First-principles data

compound	functional	work of separation [J/m²]	shortest distance across [Å]	interface dipole [eV]
P63/mmc MoTe2(0001) on Cmc21 Al4CO4(110)	r2SCAN+rVV10	0.275	2.92	-0.474
silicon(100)/zinc ferrite (100) interface	r2SCAN+rVV10	3.04	1.65	-1.08